First-principles data

When Ir1 Sc3 [Cmcm, #63] is calculated with DFT (r2SCAN), the mass per unit volume is 6.37 g/cc, the E_hull (compound itself excluded from the hull) is 73 meV/atom, the cohesive energy (E_coh) is 5.42 eV atom⁻¹ and the Fermi-level density of states is 0.96 per eV per atom.
When O2 Ti1 [C2/m, #12] is calculated with DFT (r2SCAN), the mass per unit volume is 3.46 g/cc, the E_hull (compound itself excluded from the hull) is 45 meV/atom and the cohesive energy (E_coh) is 6.74 eV atom⁻¹. Experimentally, O2 Ti1 (phase not stated) has a density of 4.26 g/cm³ and a cohesive energy of 1913 kJ/mol (enthalpy of atomisation at 298.15 K).